Computed values

Sr2V2O7 (space group P-1), neutral O vacancy (site 1 of 7), 44-atom cell; r2SCAN+D3(BJ); computed energy gap between occupied and unoccupied states: 0.324 eV
Gd-Sn compound GdSn₂ (space group Cmcm), (0 1 0) slab, d_slab = 8.1 Å; DFT-r2SCAN; workfunction: 4.11 eV
Ti-Co-Cu compound Ti₄CoCu₃ (space group I4mm), (1 0 0) slab, d_slab = 10.7 Å; r2SCAN+rVV10; workfunction: 4.36 eV
sinoite (N₂OSi₂), Si-site Cd (Cd_Si), sublattice concentration 1/16; DFT-HSE06; computed widest band gap in the vicinity of the Fermi level: 4.260 eV; computed energy gap between occupied and unoccupied states: 1.116 eV; total spin magnetic moment of the cell: 2 μB; maximum site-projected spin moment: 0.589 μB
NSbSr₂Zn (space group P2₁/m), Zn-site Al (Al_Zn), sublattice concentration 1/8; r2SCANh (remark: doubtful: the cell's symmetry or starting geometry may have kept it from a lower structure); computed widest band gap in the vicinity of the Fermi level: 0.530 eV
Cu12InGaSn2 (space group P-6m2); AM05; density of states within about 0.4 eV of the Fermi energy: 0.288 states/eV per atom
Se₂TeZn₃ (space group I4̄m2); DFT-HSE06; atomic volume: 25.0 Å3/atom
magnesium scandium zirconium carbide (MgScZr₂C) (space group P4/mmm), C-site Si (Si_C), sublattice concentration 1/6; BEEF-vdW; density of states within about 0.4 eV of the Fermi energy: 0.781 states/eV per atom
yttrium nickel selenide (Y₇Ni₂Se₂) (space group Imm2); SOGGA (remark: doubtful: it includes the strain energy of another functional's geometry); formation energy from the elements: -0.80 eV per atom
manganese iron arsenide (MnFeAs) (space group F4̄3m), Mn-site Zn (Zn_Mn), sublattice concentration 1/8; optB86b-vdW (remark: doubtful); density of states within about 0.4 eV of the Fermi energy: 0.891 states/eV per atom; spin polarization P close to the Fermi level: 72.05 %; total spin magnetic moment of the cell: 11.02 μB; maximum site-projected spin moment: 2.790 μB
GeO₄Si (space group Cmmm), O-site As (As_O) (next to 2 Ge and 1 Si), sublattice concentration 1/32; AM05; total spin magnetic moment of the cell: 0.999 μB; maximum site-projected spin moment: 0.385 μB
KNa2Au3P2 (space group R-3m); DFT-PBEsol; modulus of rigidity (Hill average): 14.55 GPa; Hill-averaged Young's modulus: 38.51 GPa; single-crystal elastic constant C11: 52.50 GPa; single-crystal elastic constant C12: 26.62 GPa; single-crystal elastic constant C13: 24.88 GPa; single-crystal elastic constant C33: 71.03 GPa